Calculated properties

PBEsol run on InScO₃ (indium scandium oxide) (space group R3c, #161) finished: formation energy = -2.62 eV per atom
PBEsol run on Rb₃AuC₄N₄ (space group R3c, #161) finished: formation energy = -0.13 eV per atom
PBEsol+SOC run on Sc3Ru2Cd (space group P4/mmm) (remark: doubtful: it includes the strain energy of another functional's geometry) finished: formation energy = -0.50 eV per atom
r2SCAN+SOC run on HgBiSbF8 (space group Cm) finished: formation energy = -2.19 eV per atom
LDA run on Zn₃SSe₂ (space group I4̄m2, #119) finished: formation energy = -0.76 eV per atom
OFR2 run on Mn-Ni compound MnNi₂ (space group Fd3̄m, #227) (remark: not the ground state) finished: formation energy = -0.05 eV per atom
PET-OMAD-S (machine-learned potential) run on Sr₂HgGe (strontium mercury germanide) (space group Fm3̄m, #225) finished: formation energy = -0.58 eV per atom
LDA run on Ti-Re compound Ti₂Re (space group P3̄m1, #164) finished: formation energy = -0.32 eV per atom